We ran r2SCAN + SOC on NbNi12Al3 (space group P4/mmm, no. 123) and found that its magnetic anisotropy constant is 0.13 MJ/m³ and its magnetic anisotropy energy is 0.029 meV per magnetic atom.

We ran DFT (r2SCAN) on Cu5Zn (space group C2/m, no. 12) and found that its lowest plasmon is 10.44 eV.

We ran r2SCAN with HSE06 band edges on a N atom occupying a Sb lattice site (NSb) in half-Heusler ZrRhSb and found that its transition level above valence band (-3/-4) is 1.26 eV and its transition level below conduction band (-3/-4) is 0.28 eV.

When holes in Bi3AsTe6 (space group R3m, no. 160) is calculated with r2SCAN + SOC (remark: The undoped crystal's own electrons and holes change the coefficient by 10 μV/K or more up to 10¹⁹ per cm³ at 300 K, up to 10²⁰ at 600 K and up to 10²⁰ at 900 K, and the second set's often at heavier doping and lower temperature too. Those values, of which some even have their sign reversed, hang on the gap, and on giving electrons and holes the same relaxation time. r2SCAN usually makes a gap too narrow. HSE06 gives these bands a gap of 0.07 eV), the highest power factor over relaxation time (300 K) is 12 ×10¹⁰ W/(m K² s) and the highest power factor over relaxation time (600 K) is 19 ×10¹⁰ W/(m K² s).

When C26H34N8NiO6S2 (space group P-1) is calculated with r2SCAN+rVV10 shifted to the HSE06 gap, the Abbe number is 11.

When gold-197 Mössbauer spectra of Ca2Pd2Au (space group Immm, no. 71) is calculated with DFT (r2SCAN), the quadrupole splitting (Au) is 3.14 mm/s, the field gradient Vzz (Au) is 26.9 ×10²¹ V/m² and the field gradient's asymmetry (Au) is 0.79.

When GdNb2O6 (space group P-1, no. 2) is calculated with DFT (r2SCAN), the energy above hull is 87 meV/atom, the cohesive energy is 6.89 eV/atom and the density is 5.88 g/cm³.

We ran DFT (r2SCAN) on YMg2Pt (space group Cmcm) and found that its field gradient Vzz (Pt) is -13.3 ×10²¹ V/m² and its field gradient's asymmetry (Pt) is 0.99.

We ran DFT (r2SCAN) on CaCuPtO4 (space group C2/c, no. 15) and found that its distance to the next valence band of its spin is 0.06 eV.

When Ba6AuP (space group P-31c, no. 163) is calculated with DFT (r2SCAN), the field gradient's asymmetry (Ba) is 0.20, the field gradient Vzz (Au) is -1.33 ×10²¹ V/m² and the field gradient's asymmetry (Au) is 0.00.

We ran r2SCAN with HSE06 band edges on H in an interstitial position (H_i) in Ba2BiSbO6 (space group R-3, no. 148) (in the growth regime where the defect forms most readily) and found that its formation energy with Fermi level in mid gap is 1.02 eV.

We ran r2SCAN + SOC on Ti2Co2Pt2ZnAl (space group P-4m2, no. 115) and found that its orbital moments (spins along c, Co) is 0.036 μB, its orbital moments (spins along c, Pt) is 0.022 μB and its orbital moments (spins along a, Co) is 0.038 μB.